parallel-stacked MgBr2 (top)/ZrSe2 (bottom) bilayer in the AbC AbC configuration, sites lettered from the bottom, anions in capitals, strained to a common lattice / rev-vdW-DF2 with spin-orbit coupling (remark: not checked against measurements) / theoretical bandgap 0.33 eV
monoclinic (P21/c) Hf0.25Zr0.75O2 with Gd on 6.25% of the cation sites and compensating vacancies on 1.56% of the O sites, stress-free, one quasi-random Zr23Hf7Gd2O63 cell / HSE06 hybrid DFT (remark: not checked against measurements; 4f levels left out) / theoretical bandgap (counting any defect levels) 5.33 eV
Ruddlesden-Popper Sr4Ti3O10 supercell (2 f.u.) containing 2 K on the Sr sublattice and 2 Ta on the Ti sublattice, lowest arrangement found, stress-free, space group C2 / HSE06 on r2SCAN+rVV10 geometries (remark: not checked against measurements; the Ruddlesden-Popper cell can't hold tilts that may lower it) / theoretical bandgap 3.63 eV
tetragonal (P42/nmc) ZrO2 with Pr on 12.5% of the cation sites and compensating vacancies on 3.12% of the O sites, stress-free, one quasi-random Zr28Pr4O62 cell / r2SCAN+rVV10 (remark: not checked against measurements; 4f levels left out) / theoretical bandgap (counting any defect levels) 4.34 eV
5-layer stack of InSe in AbbA BccB AbbA CaaC AbbA stacking, sites lettered from the bottom, anions in capitals / HSE06 on r2SCAN+rVV10 geometries (remark: not checked against measurements) / theoretical bandgap 1.43 eV
antipolar orthorhombic (Pbca) HfO2 co-doped with 6.25 cat.% Al and 3.12 cat.% Mo, stress-free, one quasi-random Hf29Al2MoO64 cell / HSE06 on r2SCAN+rVV10 geometries (remark: not checked against measurements) / theoretical bandgap (counting any defect levels) 3.29 eV
perovskite CaTiO3 with 1 Ca replaced by Na and 1 O by F in a supercell of 8 formula units, lowest arrangement found, stress-free, space group Pm / DD-PBE0 on r2SCAN+rVV10 geometries (remark: not checked against measurements) / theoretical bandgap 3.98 eV
lithium and phosphorus co-doped AlN, rocksalt phase, at 8.33% and 8.33% of the cation sites, respectively, stress-free, one quasi-random Al40Li4P4N48 cell / HSE06 on r2SCAN+rVV10 geometries (remark: this method missed its lab check) / theoretical bandgap (counting any defect levels) 3.68 eV
perovskite SrZrO3 with 2 N substituting for O and 1 O vacancy per 8 formula units, lowest arrangement found, stress-free, space group P1 / HSE06 on r2SCAN+rVV10 geometries (remark: not checked against measurements) / theoretical bandgap 3.64 eV
o-Hf0.5Zr0.5O2 (Pca2_1) anion-doped with S on 1.56% of the anion sublattice, stress-free, one quasi-random Hf16Zr16O63S cell / HSE06 on r2SCAN+rVV10 geometries (remark: not checked against measurements) / theoretical bandgap (counting any defect levels) 4.70 eV
Y-doped wurtzite ZnO with Y on 4.17% of cation sites and charge-compensating vacancies on 2.08% of cation sites, stress-free, one quasi-random Zn45Y2O48 cell, uniform polarization reversal through the layered hexagonal structure / HSE06 on r2SCAN+rVV10 geometries (remark: includes an atom's hop to another site) / theoretical bandgap (at the transition state) 2.74 eV
perovskite BaZrO3 with 1 La for Ba and 1 Li for Ba in 8 formula units, lowest arrangement found, stress-free, space group Pm / DD-PBE0 on r2SCAN+rVV10 geometries (remark: not checked against measurements) / theoretical bandgap 5.27 eV
wurtzite GaN co-doped with Be (4.17% of cation sites) and Sn (4.17% of cation sites), stress-free, one quasi-random Ga44Be2Sn2N48 cell, lowest unconstrained path found for polarization reversal in 48 formula units / HSE06 on r2SCAN+rVV10 geometries / theoretical bandgap (at the transition state) 2.95 eV
zinc blende ZnO with Li on 8.33% of the cation sites and B on 8.33% of the cation sites, stress-free, one quasi-random Zn40Li4B4O48 cell / HSE06 on r2SCAN+rVV10 geometries (remark: this method missed its lab check) / theoretical bandgap (counting any defect levels) 2.83 eV
Sr,W-codoped polar orthorhombic ZrO2 (Pca2₁) with 3.12% Sr and 3.12% W on the cation sites, stress-free, one quasi-random Zr30SrWO64 cell, lowest unconstrained path found for polarization reversal in 32 formula units / HSE06 on r2SCAN+rVV10 geometries / theoretical bandgap (at the transition state) 4.39 eV
rock salt AlN with Li on 8.33% of the cation sites and Ti on 16.7% of the cation sites, stress-free, one quasi-random Al36Ti8Li4N48 cell / DFT (PBEsol) (remark: the same calculation in HSE06 missed its lab check) / theoretical bandgap (counting any defect levels) 0.84 eV
antipolar orthorhombic (Pbca) ZrO2 with La on 6.25% of the cation sites and compensating vacancies on 1.56% of the O sites, clamped to the polar phase's (111) plane at 0% biaxial strain, in its own lowest orientation, one quasi-random Zr30La2O63 cell / HSE06 on r2SCAN+rVV10 geometries (remark: not checked against measurements) / theoretical bandgap (counting any defect levels) 5.03 eV
Ca-substituted Pbca HfO2 (antipolar orthorhombic), Ca/(all cations) = 6.25%, compensating O vacancy site fraction = 3.12%, clamped to the polar phase's (001) plane at -2% biaxial strain, in its own lowest orientation, one quasi-random Hf30Ca2O62 cell / DFT (PBEsol) (remark: not checked against measurements) / theoretical bandgap (counting any defect levels) 3.75 eV
Er-substituted Pbca Hf0.5Zr0.5O2 (antipolar orthorhombic), Er/(all cations) = 6.25%, compensating O vacancy site fraction = 1.56%, clamped to the polar phase's (001) plane at +2% biaxial strain, in its own lowest orientation, one quasi-random Hf15Zr15Er2O63 cell / r2SCAN+rVV10 (remark: not checked against measurements; 4f levels left out) / theoretical bandgap (counting any defect levels) 3.95 eV
polar orthorhombic (Pca21) ZrO2, clamped to the polar phase's (101) plane at -3% biaxial strain, in its own lowest orientation / r2SCAN meta-GGA (remark: not checked against measurements) / theoretical bandgap 4.39 eV
polar o-ZrO2 with 6.25% of the cations replaced by Nd and 1.56% of the O sites left vacant as compensation, (111) film at -2% biaxial strain, one quasi-random Zr30Nd2O63 cell / HSE06 on r2SCAN+rVV10 geometries (remark: not checked against measurements; 4f levels left out) / theoretical bandgap (counting any defect levels) 5.14 eV
Al-substituted Pbca Hf0.5Zr0.5O2 (antipolar orthorhombic), Al/(all cations) = 12.5%, compensating O vacancy site fraction = 3.12%, clamped to the polar phase's (001) plane at +2% biaxial strain, in its own lowest orientation, one quasi-random Hf14Zr14Al4O62 cell / r2SCAN+rVV10 (remark: not checked against measurements) / theoretical bandgap (counting any defect levels) 4.14 eV
pair of identically oriented GaS monolayers stacked as AbbA BccB, at -2% biaxial strain, sites lettered from the bottom, anions in capitals / rev-vdW-DF2 (remark: not checked against measurements) / theoretical bandgap 2.25 eV
bilayer of SnSSe (S-Sn-Se from the bottom) on ZrS2 in AbC AcB stacking, sites lettered from the bottom, anions in capitals, strained to a common lattice / rev-vdW-DF2 with spin-orbit coupling (remark: not checked against measurements) / theoretical bandgap 0.62 eV
tetragonal (P42/nmc) HfO2 with Y on 12.5% of the cation sites and compensating vacancies on 3.12% of the O sites, with the dopants filling adjacent cation planes in turn, normal to the polar phase's b axis, stress-free, Hf28Y4O62 cell / HSE06 on r2SCAN+rVV10 geometries (remark: not checked against measurements; the tetragonal cell is distorted, and is tetragonal only on average) / theoretical bandgap (counting any defect levels) 5.97 eV
lithium and silicon co-doped AlN, rocksalt phase, at 2.08% and 4.17% of the cation sites, respectively, stress-free, one quasi-random Al45Si2LiN48 cell / DFT-LDA (remark: the same calculation in HSE06 missed its lab check) / theoretical bandgap (counting any defect levels) 4.03 eV
gallium and yttrium co-doped AlN, rocksalt phase, at 16.7% and 16.7% of the cation sites, respectively, stress-free, one quasi-random Al32Ga8Y8N48 cell / DFT (PBEsol) (remark: the same calculation in HSE06 missed its lab check) / theoretical bandgap (counting any defect levels) 2.50 eV
beryllium and zirconium co-doped AlN, rocksalt phase, at 12.5% and 12.5% of the cation sites, respectively, stress-free, one quasi-random Al36Be6Zr6N48 cell / DFT (PBEsol) (remark: the same calculation in HSE06 missed its lab check) / theoretical bandgap (counting any defect levels) 1.83 eV
monoclinic HfO2, space group P21/c, doped with lutetium (6.25% of cation sites) and containing 1.56% compensating oxygen vacancies, clamped to the polar phase's (001) plane at +2% biaxial strain, in its own lowest orientation, one quasi-random Hf30Lu2O63 cell / HSE06 on r2SCAN+rVV10 geometries (remark: not checked against measurements) / theoretical bandgap (counting any defect levels) 5.13 eV
hafnium-doped zinc blende ZnO, 2.08% of cation sites, with vacancy compensation on 2.08% of cation sites, stress-free, one quasi-random Zn46HfO48 cell / HSE06 on r2SCAN+rVV10 geometries (remark: this method missed its lab check) / theoretical bandgap (counting any defect levels) 2.33 eV
polar orthorhombic (Pca21) Hf0.5Zr0.5O2 with Zn on 3.12% of the cation sites and compensating vacancies on 1.56% of the O sites, (001) film at -2% biaxial strain, one quasi-random Zr16Hf15ZnO63 cell, uniform polarization reversal with oxygen crossing the cation planes, through Pbcm / HSE06 on r2SCAN+rVV10 geometries / theoretical bandgap (at the transition state) 4.98 eV
GaN:Mg,Ge (16.7 and 16.7 cat%, respectively), layered hexagonal structure with the layers fixed flat, stress-free, one quasi-random Ga32Mg8Ge8N48 cell / HSE06 on r2SCAN+rVV10 geometries (remark: this method missed its lab check) / theoretical bandgap (counting any defect levels) 2.26 eV